DFT results

transition-state theory on ωB97M-V//r2SCAN+rVV10 predicts that (1,3-cyclohexadiene)(methylcyclopentadienyl)iridium adsorbed on a full inhibitor layer of (dimethylamino)trimethylsilane (bound by SiMe3(NMe2) + H* → SiC3H9* + C2H7N; 2.8 per nm²), less one molecule per cell, on amorphous SiO2 with 4.1 OH per nm² (1.45 nm² cell, gas at 10 Pa) (remark: not checked against measurements; one patch of a glass that a learned potential made; the slab has a lower form; with estimated vibrations) has a log10(equilibrium coverage) of the molecularly adsorbed species at 250 °C, as a fraction of sites and with reactions neglected of -7.4.

rev-vdW-DF2//r2SCAN+rVV10 gives the reaction Ru(cymene)(chd) → C16H21Ru* + H* (by C-H scission; Ru(cymene)(chd) = (1,3-cyclohexadiene)(p-cymene)ruthenium) on TiN(111), with a full layer of O in the places of the next N, and H on one O in three (0.93 nm² cell) (remark: not checked against measurements) an E(adsorbed products) − E(separated reactants) of 0.74 eV.

transition-state theory on rev-vdW-DF2//r2SCAN+rVV10 gives the reaction HfCl4 → HfCl3* + Cl* at a full inhibitor layer of butyltrihydroxysilane (bound by Si(nBu)(OH)3 + OH* → SiC4H11O3* + H2O; 4.2 per nm²), less one molecule per cell, on OH-terminated amorphous HfO2 (6.7 OH nm⁻²) (supercell area 1.19 nm², p_gas = 10 Pa) (remark: not checked against measurements; from a constrained structure, not a true saddle; one patch of a glass that a learned potential made; other bonds change too; the inhibitors move aside, over an unknown barrier; the product can fall back, so it assumes a further step that takes 1 s; the reference layer relaxed to a lower form; the top may be a constrained point on the way into the layer; with estimated vibrations) a log10 of the net rate per site in s⁻¹ at 150 °C, for this reaction in the absence of competing ones of -2.5, a log10 of the net rate per site in s⁻¹ at 250 °C, for this reaction in the absence of competing ones of -2.3 and a log10 of the net rate per site in s⁻¹ at 350 °C, for this reaction in the absence of competing ones of -3.8.

rev-vdW-DF2//r2SCAN+rVV10 predicts that the reaction [C6H5N]H* + SiH3(NSi2H6) → [C6H5N]SiH3* + disilazane at a full inhibitor layer of aniline (bound by aniline → C6H6N* + ½ H2; 2.7 per nm²) on clean (110) facet of W (1.48 nm² supercell) (remark: not checked against measurements; from a constrained structure, not a true saddle) has a transition-state level, with the zero of energy at the separated reactants of -0.21 eV and a ΔE‡ (from the adsorbed state) of 0.40 eV.

r2SCAN+rVV10 gives the reaction Hf(MeCp)2Me(OMe) → Hf(MeCp)2(OMe)* + Me* (Hf(MeCp)2Me(OMe) = methoxo(methyl)bis(methylcyclopentadienyl)hafnium) on (2×2)-O/Ru(0001) with 1/4 ML of O at hcp sites (1.01 nm² supercell) (remark: crowded by its periodic images) a d_TS(Hf–C) of the bond cleaved in the reaction of 2.65 Å, a lower bound on the imaginary frequency of the transition state of 486 1/cm and a ΔE_ZPE of the transition state with respect to the isolated reactants of -0.03 eV.